DFT results

r2SCAN+D4 predicts that a freestanding sheet of BiSbTe₃ [R3m] (layer number N = 1) (remark: doubtful) has a CBM depth below vacuum of 4.20 eV.
PW91 gives the (112̄0) InGaS₃ surface [R3c] (9.7 Å thick film) a CBM depth below vacuum of 5.41 eV.
PBE0@PBE gives the (010) HZO surface [P2₁/m] (5.4 Å thick film) a CBM depth below vacuum of 1.25 eV.
rev-vdW-DF2 predicts that a freestanding sheet of alpha-platinum dioxide [P3̄m1] (number of layers: 2) has a CBM depth below vacuum of 5.76 eV.